Simulation summary

When C8H18As2O4 (C2/m) is calculated with rVV10, the computed band gap is 4.1 eV.
We ran PBEsol on Li4Zn3 (R-3m) (starting from the C2/m structure) and found that its minimum optical phonon frequency ω_min at the Γ point (imaginary modes negative) is 97.74 cm^-1.
We ran r2SCAN on F6MoNi (R-3) (remark: doubtful: two programs disagree under PBEsol) and found that its cell parameter a is 5.006 angstrom.
We ran PBE0 on Ca2AsH (P4/nmm) and found that its computed Eg (direct) is 2.890 eV.
When CrMo2NPd (P4/mmm) is calculated with WC, the total magnetic moment per atom is 0.1 μB/atom.
When CoO6RuSr2 (C2/m) is calculated with BLYP, the electronic density of states near the Fermi level (within about 0.2 eV) is 1.072 states/eV per atom.
When Cl6CrRbV (P-31m) is calculated with PBEsol, the V/N is 27 Å³/atom.
When AuBi3CoCu (P-3m1) ((11-20)-plane biaxial strain: -1.6%) is calculated with r2SCAN, the strain perpendicular to the (11-20) plane is 1.869 %.
We ran r2SCAN+D3(BJ) on O (Cmme) and found that its E − E(C2/m) is 128.6 meV per atom.
We ran PET-OMat-S (machine-learned potential) on AgCu2Ru (P2/m) ((001)-plane biaxial strain: +3.6%) and found that its elastic strain energy is 31.64 meV per atom and its half-trace of the in-plane stress tensor (compression negative) is 9.249 GPa.
We ran r2SCAN+D3(BJ) on In3Se4 (R-3m) (under 4 GPa pressure) and found that its computed band gap is 0.0 eV. In experiments on In3Se4 (phase not stated), the optical gap is 0.55 eV (approximate, self-doped n-type).
When HfSe6Zr (Pm) (at the lattice parameters of HfZrS6) is calculated with rev-vdW-DF2, the spectral reflectance at 589 nm is 34.80 %, the real part of the complex refractive index at 589 nm is 2.245, the extinction coefficient k at 589 nm is 1.801, the real part of the complex refractive index at 193 nm is 1.632 and the extinction coefficient k at 193 nm is 2.259.